We ran DFT-HSE06 on strontium orthogermanate (Sr2GeO4) in P21/m (P = 4 GPa) and found that its theoretical band gap is 5.66 eV.
When Bi2S2Te in Cm is calculated with HSE06+D3(BJ), the theoretical band gap is 0.90 eV.
When AlBaGa3O8Sr in P3 is calculated with r2SCAN+D4, the theoretical band gap is 3.91 eV.
We ran HSEsol on ordered HgSe0.75S0.25 in Amm2 (P = 4 GPa) and found that its theoretical band gap is 0.20 eV.
We ran DFT-HSE06 on GeNZn3 in Pm-3m and found that its theoretical band gap is 0.00 eV.
We ran DFT-HSE06 on zinc-blende beryllia and found that its theoretical band gap is 8.67 eV. In experiments on BeO (P63mc), the band gap is 10.5 eV (300 K, average over anisotropy).
We ran DFT-PBEsol on ordered Sc0.75Ga0.25N in I4/mmm (P = 10 GPa) and found that its theoretical band gap is 0.39 eV.
We ran r2SCAN0 on BaMg2N2 in P-3m1 (P = 3 GPa) and found that its theoretical band gap is 2.84 eV.
When GaHf2N in P63/mmc ([1-100] axis strained uniaxially by +0.5%) is calculated with DFT-r2SCAN, the theoretical band gap is 0.00 eV.
When Au2C2N2OS in Pm (biaxial ε∥ = +2%, (001) plane) is calculated with TPSSh, the theoretical band gap is 2.72 eV.
When ordered Sr0.5Ca0.5F2 in R-3m is calculated with DFT-HSE06, the theoretical band gap is 9.01 eV.
We ran DFT-HSE06 on LaS4Tl2Y in P2/m (biaxial ε∥ = +1.6%, (001) plane) and found that its theoretical band gap is 2.31 eV.
When As4Be2SiSn in I-4 (biaxial ε∥ = -1.6%, (110) plane) is calculated with TASK, the theoretical band gap is 1.09 eV.
When 1T-zirconium(IV) telluride ([11-20] axis strained uniaxially by +3%) is calculated with DFT-r2SCAN, the theoretical band gap is 0.00 eV.
We ran DFT-HSE06 on Br3CsPd in C2/m and found that its theoretical band gap is 2.70 eV.
We ran PBEsol+DMFT on AlAuTi in F-43m (at the lattice parameters of HfAuAl) and found that its theoretical band gap is 0.55 eV.
We ran HSE12s on Cl6CrCsNa in P312 (at the lattice parameters of CsNaMoCl6) and found that its theoretical band gap is 0.00 eV.
We ran HSEsol on alpha-magnesium dihydride (P = 3 GPa) and found that its theoretical band gap is 4.69 eV.
When Ag4KRb3Se4 in I4mm is calculated with DFT-HSE06, the theoretical band gap is 1.36 eV.
We ran N12-SX on Mo2Se5Ta2Te3 in P3m1 and found that its theoretical band gap is 0.00 eV.
We ran HISS on AgHf2Zr in P4/mmm (at the lattice parameters of Hf2NbAg) (remark: doubtful: it relaxed to a cell whose proportions differ from the given one's by over 8%) and found that its theoretical band gap is 0.00 eV.
When In3Ga2Al2P7 in R3m is calculated with DFT-HSE06, the theoretical band gap is 1.78 eV.
When AuNi2Ta in I4/mmm is calculated with DFT-PBEsol, the theoretical band gap is 0.00 eV.
When NiV in P2/m is calculated with DFT-HSE06, the theoretical band gap is 0.00 eV.